Ca4Pd (Pm-3m); LAK; volume 38.1 Å³ per atom